{"formula": "low-density a-InGaZnO4 model with ρ = 4.75 g·cm⁻³", "case": "O atom (bonded to 2 In and 1 Zn at 1.99 to 2.09 Å), defect-free quenched configuration #7", "xc": "r2SCAN meta-GGA", "remark": "such values missed their lab check; a learned potential made the glass", "C_Q(¹⁷O) [MHz]": 4.74, "quadrupole asymmetry parameter η": 0.81}